First-principles data

Q: What does RPBE//r2SCAN+rVV10 give for the etch step *Nb + *F → NbF(g) (the Nb is an adatom, and takes F from the terrace) on Nb(110) with 0.8 F/nm² on the terrace (1.23 nm² cell) (remark: not checked against measurements; a higher saddle may lie on the way; the open-shell product is less sure)?
A: The highest overall barrier between any state and a later state, with the desorption step counted is 4.41 eV.

Task: estimate the r2SCAN+rVV10 result for polar orthorhombic (Pca21) HfO2 with Al on 6.25% of the cation sites and compensating vacancies on 1.56% of the O sites ((111) film at +1% biaxial strain, one quasi-random Hf30Al2O63 cell, uniform polarization reversal with oxygen crossing the cation planes, through Pbcm) (remark: this method missed its lab check; real films switch at far lower fields).
Answer: Ec,int from the path's maximum slope, forward direction 18.3 MV/cm and backward-switching intrinsic Ec, from the steepest gradient of the energy–polarization path 17.4 MV/cm

Q: What does ωB97M-V//ωB97X-D3(BJ) give for the gas-phase dissociative electron attachment e⁻ + CH2OMe → HCHO + CH3⁻ (parent molecule: methoxymethyl radical) (remark: not checked against measurements)?
A: The reaction threshold energy from thermochemistry at 0 K is 0.33 eV.

Task: estimate the PBE0-D3(BJ)//ωB97X-D3(BJ) result for the gas-phase dissociation GeH2(SMe2) → GeH2 + Me2S (remark: not checked against measurements).
Answer: BDE at 0 K 1.10 eV

Q: What does transition-state theory on ωB97M-V//r2SCAN+rVV10 give for the reaction N-[C3H7Cl2Si]* + HfCp(NMe2)3 → N-Hf(C5H5)(NMe2)2* + [C3H7Cl2Si]NMe2 (HfCp(NMe2)3 = (cyclopentadienyl)tris(dimethylamido)hafnium) at a full inhibitor layer of trichloro(propyl)silane (bound by Si(nPr)Cl3 + H* → SiC3H7Cl2* + HCl; 2.6 per nm²) on amorphous Si3N4 with 4.3 NH2 and 4.3 NH per nm² (1.16 nm² cell, gas at 10 Pa) (remark: not checked against measurements; from a constrained structure, not a true saddle; its edge-sharing tetrahedra may be unusually reactive; one patch of a glass that a learned potential made; the final products' energy is unknown; the slab has a lower form; with estimated vibrations)?
A: The log10 of the net rate per site in s⁻¹ at 150 °C, ignoring competing reactions is -77.5, the log10 of the net rate per site in s⁻¹ at 250 °C, ignoring competing reactions is -63.5 and the log10 of the net rate per site in s⁻¹ at 350 °C, ignoring competing reactions is -54.0.

Q: What does a collision-limit estimate on CCSD(T)//PBE0-D3(BJ) give for the gas-phase reaction HfF(NMe2)3 → Hf(NMe2)3 + F (remark: not checked against measurements)?
A: The maximum possible log10 k∞ at 200 °C, k∞ in s⁻¹ is -58.5, the maximum possible log10 k∞ at 300 °C, k∞ in s⁻¹ is -45.3 and the maximum possible log10 k∞ at 400 °C, k∞ in s⁻¹ is -36.0.

Q: What does optB88-vdW//rev-vdW-DF2 give for *CoH(PF₂) → *Co(PF₂) + *H on the Al/Co-terminated CoAl(110) facet (remark: this method puts whole depositions too far uphill)?
A: The energy change of the surface reaction, each species adsorbed on its own is -0.04 eV.

Q: What does optB88-vdW//rev-vdW-DF2 give for NO on Ir(111) with 1.9 preadsorbed MeCp ligands per nm² (1.61 nm² cell) (remark: the same calculation in rev-vdW-DF2 missed its lab check on clean surfaces)?
A: The ΔE_ads (negative for stable adsorption) is -2.24 eV.

Task: estimate the ωB97M-V//ωB97X-D3(BJ) result for the gas-phase dissociative electron attachment e⁻ + RuCpMe → RuCp + CH3⁻ (remark: not checked against measurements).
Answer: reaction threshold energy from thermochemistry at 0 K 2.83 eV

Task: estimate the TASK on r2SCAN geometries result for Mg-substituted GaAs (F-43m, 3.12% Mg occupancy on the Ga site, 6.9×10²⁰ cm⁻³) (periodic array of neutral dopants, at the undoped r2SCAN lattice, no spin-orbit coupling) (remark: the same calculation in HSE06 missed its lab check).
Answer: blue shift of the absorption edge 0.416 eV, hole effective mass from the plasma frequency 0.419 mₑ and unscreened plasma energy ħω_p 1.50 eV

Q: What does r2SCAN give for Ru→Ir substitution (Ru in place of Ir) at the Σ3 (111)[11̄0] symmetric tilt GB in CsCl-structure IrAl (substituting on the most compressed Ir site, one solute atom per 0.62 nm²) (remark: not checked against measurements)?
A: The energy change on moving the solute from a substitutional site in bulk IrAl to the segregation site is 0.64 eV.

Q: What does RPBE + transition-state theory with r2SCAN vibrations give for the aluminum self-interstitial in Al₃V (I4/mmm) (D022 structure) (remark: the same calculation in r2SCAN missed its lab check on diffusion in compounds; a lower path may exist)?
A: The log10 Dd ∥ c (defect diffusivity in cm²/s, T = 300 °C) is -9.9.

Task: estimate the r2SCAN+rVV10 result for H2 adsorbed on bare tetragonal W2N(001), of the β-Mo2N type (1.46 nm² cell) (remark: the adsorbed molecule has a nearly broken bond; the slab has a lower form).
Answer: shortest distance from the molecule's H to the surface's W 1.84 Å, Δd/d0 of the molecule's most elongated H-H bond upon adsorption 24 % and Bader charge of the adsorbate -0.23 e

Q: What does DLPNO-CCSD(T)/CBS//B3LYP-D4 plus ωB97M-V/SMD solvation with no outer waters and a literature proton hydration energy give for the dissociation C₃H₇NO₂S ⇌ C₃H₆NO₂S⁻ + H⁺ in water (ligand, in any protonation state: L-cysteinate) (remark: the same calculation in ωB97M-V/SMD missed its lab check; the method's mean absolute error on like measurements is 3.2 log units)?
A: The pKa value at 25 °C is 10.6.

Task: estimate the r2SCAN+rVV10 result for the reaction O-Mo(NtBu)2(NMe2)* + H → O-Mo(NtBu)2* + HNMe2 (ligand's removal by a hydrogen atom; following O-H* + Mo(NtBu)2(NMe2)2 → O-Mo(NtBu)2(NMe2)* + HNMe2; the grafted Mo is bonded to one O of the surface) on hydroxylated α-cristobalite SiO₂(101) with 4.9 single silanols per nm² (1.63 nm² cell) (remark: the surface has already gained unpaired spins).
Answer: ZPE correction to the activation barrier, relative to the adsorbed state -0.02 eV and zero-point energy correction to the adsorption energy before reaction 0.17 eV

Q: What does optB88-vdW//r2SCAN+rVV10 give for an inhibitor layer of benzotriazole (bound by benzotriazole + OH* → C6H4N3* + H2O) on non-crystalline Al₂O₃ with 7.2 surface OH groups per square nanometer (1.11 nm² cell) (remark: r2SCAN+rVV10 missed its lab check on layers' densities and losses; one patch of a glass that a learned potential made; the slab has a lower form)?
A: The saturation uptake per unit area, until sites run out or further molecules gain over 0.8 eV less than the first is 3.6 molecules per nm².

Task: estimate the PBEsol result for the band of the O-H stretch of OH bonded to Zn (4 modes per cell) on hydroxylated (101̄0) facet of hexagonal wurtzite ZnO holding 3.0 H₂O molecules per nm² alongside 3.0 terminal and 3.0 bridging OH groups per nm² (1.3 nm² cell) (remark: such values missed their lab check in r2SCAN+rVV10).
Answer: intensity-weighted mean harmonic frequency 3711 cm-1

Task: estimate the PBE0-D3(BJ)/SMD//B3LYP-D4 result for the aqueous cleavage of the Si-O bond of Si(OH)2-O in the ring Si(OH)2O(SiH2O)2 (a cluster model of strained SiO2) by water (helped by H3PO4) (3 further explicit waters, etchant at 1 mol/L, associative path) (remark: this method missed its lab check; in ωB97M-V/SMD it lies below a neighboring minimum, so is no barrier from that side).
Answer: Gibbs free energy of the second transition state (H transfer) relative to the separated reactants at 25 °C 56.5 kJ mol⁻¹

Q: What does LDA on r2SCAN+rVV10 geometries give for Ca_Pb substitutional defect at the 180° DW on (100) in tetragonal PbTiO₃ (with a and b clamped to SrTiO3, charge 0, defect at (0, 0, 0) of the non-polar parent's cell, one defect per 65 Å² of wall) (remark: not checked against measurements)?
A: The domain-wall binding energy of the defect (positive = bound) is -0.003 eV and the unsigned energy difference of the defect between the two domains is 0.003 eV.

Q: What does r2SCAN with semicore states give for an In atom (bonded to 6 O at 2.10 to 2.26 Å) in low-density amorphous InGaZnO₄ (5.53 g/cm³) (defect-free, quenched sample 1) (remark: such values missed their lab check, which had only other elements; a learned potential made the glass)?
A: The ¹¹⁵In C_Q is 206 MHz.

Q: What does rev-vdW-DF2 give for Al(CH₃CH(CH₂)CH₃)F₂* → AlF₂* + CH₃CH(CH₂)CH₃* on the Al-terminated γ-TiAl(110) surface (remark: this method missed its lab check; the top lies below the separated reactants or products)?
A: The forward activation barrier from the adsorbed reactant is 0.57 eV and the transition-state energy relative to the gas-phase reactant is -1.47 eV.

Q: What does r2SCAN+rVV10 give for a Cu adatom on Al(100)?
A: The shortest distance to an Al atom at the most stable adsorption site is 2.35 Å, the zad − z_top(clean) at the lowest-energy site is 0.76 Å and the adatom local spin magnetic moment, magnitude, by Hirshfeld analysis at the energetically most favourable site is 0.00 μB.

Q: What does HSE06 on r2SCAN geometries give for an O atom (bonded to 4 In; 2.40 Å from the defect) at interstitial H (charge +1; as a hydroxyl; nearest metals In at 2.5 Å, In at 2.6 Å, Ga at 2.6 Å, In at 2.6 Å and In at 2.7 Å) in amorphous In-Ga oxide (In:Ga = 2:1) (remark: such values missed their lab check; a learned potential made the glass)?
A: The electric quadrupole coupling constant C_Q of the O-17 nucleus is 2.78 MHz.

Task: estimate the ωB97M-V without VV10//ωB97X-D3(BJ) result for gaseous Zr(SiCl3)Cl3 (name: trichloro(trichlorosilyl)zirconium) (remark: not checked against measurements).
Answer: rotationally averaged electronic polarisability in the static limit 22.8 Å3